Computed values

* tetragonal Sr2Ag4In3Sn (P-4m2, #115): DFT (r2SCAN) hyperbolic bandwidth 0.00 eV, average interband ε₂ between 800 and 2500 nm 40
* hexagonal Nb2GaB (P63/mmc, #194): DFT (r2SCAN) average volume per atom 15.1 Å^3/atom
* tetragonal Sr2AlO4 (I4/mmm, #139): DFT (r2SCAN) density of states at the Fermi energy 0.32 per eV per atom
* monoclinic Rb2Y2PaS6 (C2/m, #12): r2SCAN+rVV10 Pa local moment 0.90 μ_B
* tetragonal LiBa2Pd4Bi3 (P-4m2, #115): r2SCAN+rVV10 ε2 at 3 eV excluding the intraband (Drude) term 7.6, ε2 at 5 eV excluding the intraband (Drude) term 5.5
* orthorhombic Ba2PtSn3 (Pmm2, #25): DFT (r2SCAN) 5p-projected electron count per Sn site in the occupied bands 3.2, Sn 5p-band center vs. EF (occupied states) -2.32 eV
* VCoRu2 (P4/mmm): DFT (r2SCAN) nearest-neighbour bond length d(Co–Ru) 2.60 Å, nearest-neighbour bond length d(V–Ru) 2.60 Å
* trigonal Sr3MgSb2O9 (P-3m1, #164): DFT (r2SCAN) electric field gradient Vzz at Mg -0.21 ×10²¹ V/m², EFG asymmetry parameter η at the Mg site 0.00, magnitude of e²qQ/h at the Mg site 1.03 MHz, highest pure quadrupole resonance frequency of magnesium 0.308 MHz, electric field gradient Vzz at Sb 5.18 ×10²¹ V/m², EFG asymmetry parameter η at the Sb site 0.00